First-principles data

r2SCAN meta-GGA predicts that antipolar Pbca-Hf0.5Zr0.5O2 with 3.12% of the host cations replaced by magnesium and 1.56% of the oxygen sites left vacant to compensate (ε_xx = ε_yy = -3% referred to the polar phase's (111) plane, this phase's own lowest-energy orientation, one SQS realization, Zr16Hf15MgO63) (remark: not checked against measurements) has a relative energy with respect to the ferroelectric Pca2_1 film of -20.2 meV per formula unit.
DFT-LDA predicts that antipolar Pbca-Hf0.5Zr0.5O2 with 6.25% of the host cations replaced by scandium and 1.56% of the oxygen sites left vacant to compensate (ε_xx = ε_yy = -3% referred to the polar phase's (111) plane, this phase's own lowest-energy orientation, one SQS realization, Hf15Zr15Sc2O63) (remark: not checked against measurements) has a relative energy with respect to the ferroelectric Pca2_1 film of -18.1 meV per formula unit.
HSE06 on r2SCAN+rVV10 geometries gives polar o-Hf0.5Zr0.5O2 with 6.25% of the cations replaced by Gd and 1.56% of the O sites left vacant as compensation (ε_xx = ε_yy = 0% referred to the polar phase's (111) plane, this phase's own lowest-energy orientation, one SQS realization, Hf15Zr15Gd2O63) (remark: not checked against measurements) a relative energy with respect to the ferroelectric Pca2_1 film of 0.0 meV per formula unit.
DFT-LDA gives antipolar orthorhombic (Pbca) HfO2 with Ca on 3.12% of the cation sites and compensating vacancies on 1.56% of the O sites (clamped to the polar phase's (111) plane at +1% biaxial strain, in its own lowest orientation, one quasi-random Hf31CaO63 cell) (remark: not checked against measurements) a relative energy with respect to the ferroelectric Pca2_1 film of -11.1 meV per formula unit.